Crystal  Case  Theory  Remark  Mean polar displacement of the anions from their fluorite sites [Å]
polar Pca2₁ phase of Hf0.5Zr0.5O2 with 3.12 cat.% Ba and compensating vacancies on 1.56% of O sites  (001) growth plane, +2% biaxial strain, disorder represented by a single quasi-random Zr16Hf15BaO63 supercell  r²SCAN+rVV10  -  0.262
polar orthorhombic (Pca21) Hf0.5Zr0.5O2 with Ce on 12.5% of the cation sites  (001) film at -2% biaxial strain, one quasi-random Hf14Zr14Ce4O64 cell  r²SCAN+rVV10  -  0.276
polar o-ZrO2 co-doped with cation-site V (12.5%) and anion-site N (6.25%)  fully relaxed Zr28V4O60N4 supercell, one special quasi-random structure  r²SCAN+rVV10  the polar phase is strongly distorted; a more distorted form of the stress-free polar phase is lower  0.174
polar orthorhombic (Pca21) ZrO2 with Be on 3.12% of the cation sites and compensating vacancies on 1.56% of the O sites  (111) film at 0% biaxial strain, one quasi-random Zr31BeO63 cell  r²SCAN+rVV10  -  0.265
polar orthorhombic (Pca21) Hf0.75Zr0.25O2 with Sc on 6.25% of the cation sites and compensating vacancies on 1.56% of the O sites  stress-free, one quasi-random Hf23Zr7Sc2O63 cell  r²SCAN+rVV10  -  0.272